First-principles data

formula & symmetry & case & functional & remark & result \\
\hline
Ni$_6$Pd$_2$Sn$_3$Sb & Pmm2, #25 & +1% uniaxial strain along [001], other dimensions held & optB88-vdW & - & DOS near E$_F$ (about ±0.4 eV) 0.667 states/eV per atom \\
Ni$_{12}$AlP$_3$ & P4/mmm, #123 & +0.8% biaxial strain in the (100) plane & HSE06 & - & DOS near E$_F$ (about ±0.4 eV) 0.406 states/eV per atom; total energy per atom referenced to zero strain 1.246 meV per atom; mean biaxial stress (tension positive) 2.324 GPa \\
Sn$_2$Si$_4$C$_5$Ge & Pmm2, #25 & at 10 GPa & PBEsol & - & DOS near E$_F$ (about ±0.4 eV) 0.092 states/eV per atom \\
FeCu$_3$F$_7$ & Cmmm, #65 & - & AM05 & doubtful: the cells may be in different spin or electronic states, so their differences needn't come from the stated change & DOS near E$_F$ (about ±0.4 eV) 0.971 states/eV per atom; spin polarisation near the Fermi level -28.77 %; largest local spin magnetic moment μ$_{spin}$ 4.013 Bohr magnetons \\
ScICl & P1, #1 & - & r2SCAN+D3(BJ) & doubtful: the average over energy may be far from the value at the Fermi level itself, and can even change the other way & DOS near E$_F$ (about ±0.4 eV) 0.577 states/eV per atom \\
YAl$_2$B$_5$N$_8$ & P3m1, #156 & - & rVV10 & - & DOS near E$_F$ (about ±0.4 eV) 0.112 states/eV per atom \\
Co$_6$PtGe$_4$ & P3m1, #156 & - & PBEsol+SOC & - & DOS near E$_F$ (about ±0.4 eV) 1.085 states/eV per atom; largest local spin magnetic moment μ$_{spin}$ 1.354 Bohr magnetons; maximum absolute site-resolved orbital moment m$_{orb}$ 0.121 Bohr magnetons \\
Sc$_3$Ag$_3$CrSe$_8$ & R$\bar{3}$m, #166 & - & PBEsol & - & DOS near E$_F$ (about ±0.4 eV) 0.465 states/eV per atom; spin polarisation near the Fermi level 28.65 %; largest local spin magnetic moment μ$_{spin}$ 2.779 Bohr magnetons \\
Sr$_2$NiO$_2$Cl$_2$ & I4/mmm, #139 & spins alternating (001) planes & PBEsol & - & DOS near E$_F$ (about ±0.4 eV) 0.441 states/eV per atom; largest local spin magnetic moment μ$_{spin}$ 0.345 Bohr magnetons; energy with respect to the ferromagnetically initialized state 5.93 meV per Ni atom \\
Y$_2$ScZn$_6$Al$_6$ & Fmmm, #69 & +2.4% uniaxial strain along [001] & HSE06 & - & DOS near E$_F$ (about ±0.4 eV) 0.238 states/eV per atom; total energy per atom referenced to zero strain 4.579 meV per atom; uniaxial stress σ (positive in tension) 2.959 GPa \\
RuIn$_2$ & I4/mcm, #140 & on the lattice of RuSn2 & PBEsol & - & DOS near E$_F$ (about ±0.4 eV) 0.681 states/eV per atom; Hill-averaged shear modulus G$_H$ 51.31 GPa; Hill-averaged Young's modulus 118.0 GPa; elastic stiffness constant C$_{11}$ 122.9 GPa; elastic stiffness constant C$_{12}$ 78.56 GPa; elastic stiffness constant C$_{13}$ 15.71 GPa \\
CuPtCo$_2$O$_4$ & P2/c, #13 & - & TM & - & DOS near E$_F$ (about ±0.4 eV) 0.313 states/eV per atom \\